Calculated properties

Formula & Case & Theory & Remark & Result \\
\hline
Ni(Me-amd)2 adsorbed on Ni/Si-terminated NiSi(111) precovered with 3.9 CH3 per nm² & 1.54 nm² cell, Me-amd: N,N'-dimethylacetamidinate & rev-vdW-DF2 & the layer rearranges into a higher form than its reference, and a lower one may exist & shortest adsorbate-to-substrate Ni–Si bond distance 2.18 angstrom; nearest-neighbour distance from adsorbate Ni to surface Ni 2.66 angstrom; shortest adsorbate-to-substrate N–Si bond distance 1.82 angstrom; longest Ni-N bond length in the adsorbate 1.98 angstrom; longest C-N bond length in the adsorbate 1.47 angstrom; longest intra-adsorbate C-C bond length 1.51 angstrom \\
NiCl2/I-covered δ-Ni2Si(100) (b < a < c, Ni-terminated, 5.7 I/nm²) & 1.05 nm² of surface per periodic cell & rev-vdW-DF2 & it may split as it lands & shortest adsorbate-to-substrate Ni–Si bond distance 2.33 angstrom; nearest-neighbour distance from adsorbate Ni to surface Ni 2.56 angstrom; shortest adsorbate-to-substrate Cl–Ni bond distance 2.24 angstrom; intra-adsorbate Ni–Cl bond length 2.38 angstrom \\